## Sb7AsS12 in Pm, #6
LDA results
remark: doubtful: it includes the strain energy of another functional's geometry
mixing energy relative to Sb2S3 and As2S3 in the Pnma structure: 6.302 meV atom⁻¹